PBEsol run on ZnCdAlGa3O8 (P-1) finished: conduction-band effective mass = 0.23 mₑ
r²SCAN run on monoclinic Zn2BN2Cl (C2/c, No. 15) finished: conduction-band effective mass = 0.38 mₑ
HSE06 run on tetragonal BeCu2SnTe4 (I-4, No. 82) finished: conduction-band effective mass = 0.21 mₑ
TM run on cubic SrTiIrGa (F-43m, No. 216) finished: conduction-band effective mass = 0.94 mₑ
PBEsol run on trigonal Mg4CdZnO6 (P-3m1, No. 164) finished: conduction-band effective mass = 0.36 mₑ
rVV10 run on monoclinic ZnPSeS2 (C2/m, No. 12) finished: conduction-band effective mass = 0.20 mₑ
optPBE-vdW run on orthorhombic CaCdZn3Se5 (Imm2, No. 44) finished: conduction-band effective mass = 0.12 mₑ
r²SCAN run on Al2S2Se (I41md) finished: conduction-band effective mass = 0.40 mₑ
TM run on monoclinic YAgPb2S4 (P2/m, No. 10) (remark: doubtful) finished: conduction-band effective mass = 0.38 mₑ
r²SCAN run on trigonal La3YS6 (P3m1, No. 156) finished: conduction-band effective mass = 0.84 mₑ
BEEF-vdW run on orthorhombic MgSiPAs (I212121, No. 24) finished: conduction-band effective mass = 0.36 mₑ
LDA run on CuAu-ordered Ga0.5Al0.5N, under 4 GPa finished: conduction-band effective mass = 0.30 mₑ
r²SCAN run on HfPb2GeO8 (Cmm2) finished: conduction-band effective mass = 0.22 mₑ
r2SCAN+D3(BJ)-ATM run on AlGa3S6 (P1) finished: conduction-band effective mass = 0.32 mₑ
PBEsol+U run on monoclinic AgPbAlTe3 (Cm, No. 8) (remark: doubtful) finished: conduction-band effective mass = 0.26 mₑ
r²SCAN run on Ag4C2S5O (P1) finished: conduction-band effective mass = 0.67 mₑ
r2SCAN+SOC run on orthorhombic SrSnPbTe3 (Imm2, No. 44) finished: conduction-band effective mass = 0.15 mₑ
r²SCAN run on monoclinic Ca2Ga2Al2Se7S (Pm, No. 6) finished: conduction-band effective mass = 0.46 mₑ
MGGAC run on rhombohedral BaMgTe2 (R3m, No. 160) (remark: doubtful) finished: conduction-band effective mass = 0.66 mₑ
PBEsol run on monoclinic BaCaGeS4 (P21/m, No. 11) finished: conduction-band effective mass = 0.70 mₑ
rMS-RPBEl run on tetragonal CsRb3N6I2 (P4, No. 75) (remark: doubtful) finished: conduction-band effective mass = 0.78 mₑ
HSE06 run on rhombohedral Ge8SSe3Te4 (R-3m, No. 166) finished: conduction-band effective mass = 0.11 mₑ
PBEsol run on tetragonal Na2ZnSiS4 (I-4, No. 82) finished: conduction-band effective mass = 0.28 mₑ
r²SCAN run on rhombohedral Ba2AuN (R-3m, No. 166) finished: conduction-band effective mass = 0.26 mₑ
r²SCAN run on CsAlTe2 (I4/mcm) (remark: doubtful) finished: conduction-band effective mass = 0.43 mₑ
PBEsol run on orthorhombic Cs2MgZnAg2Se4 (C222, No. 21) finished: conduction-band effective mass = 0.26 mₑ
N12 run on Na2Be2PAs (P-6m2) finished: conduction-band effective mass = 0.55 mₑ
r²SCAN run on tetragonal ordered Mg0.5Zn0.5Se (I-42d, No. 122) finished: conduction-band effective mass = 0.18 mₑ
MVS run on tetragonal KLiCdSe2 (I-4m2, No. 119) finished: conduction-band effective mass = 0.26 mₑ
mBEEF run on orthorhombic K2PdF3Cl (Amm2, No. 38) finished: conduction-band effective mass = 1.70 mₑ
r2SCAN+rVV10 run on rhombohedral SrLa2TiO6 (R-3, No. 148) (remark: doubtful) finished: conduction-band effective mass = 1.96 mₑ
r²SCAN run on KAu2PSe4 (I222) finished: conduction-band effective mass = 0.78 mₑ